Computed values

amorphous Ta2O5 with 4.7 OH per nm², reaction Ru(tmm)(CO)3 → Ru(tmm)(CO)2* + CO (Ru(tmm)(CO)3 = tricarbonyl(trimethylenemethane)ruthenium) at a full inhibitor layer of trimethoxy(propyl)silane (bound by Si(nPr)(OMe)3 + H* → SiC5H13O2* + CH4O; 1.6 per nm²), less one molecule per cell,, 1.27 nm² cell, gas at 10 Pa
functional: transition-state theory on rev-vdW-DF2//r²SCAN+rVV10
remark: not checked against measurements; an unconfirmed saddle; one patch of a glass that a learned potential made; the slab has a lower form; with estimated vibrations
log10 of the rate constant of the reaction from the adsorbed state in s⁻¹ (250 °C): -2.4

bare Cu(100) following oxygen adsorption, 7.9 × 10¹⁴ cm⁻² O added, reaction 1/2 O2(g) → O(surface), periodic surface cell, 1.01 nm² in area
functional: r²SCAN+rVV10
remark: this method missed its lab check
mean reaction energy (from zero up to this coverage): -2.07 eV
mean reaction energy (from 3.9 per nm² up to this coverage): -1.81 eV